{"compound": "α-Al2O3", "space_group": "R-3c", "system": "La on Al's site next to a vacancy of O, charge -1, spin 1/2, about C1 symmetry", "method": "r2SCAN on HSE06 geometries", "net spin on all the Al atoms [electrons]": 0.41, "net spin on all the La atoms [electrons]": 0.35, "net spin on all the O atoms [electrons]": 0.24}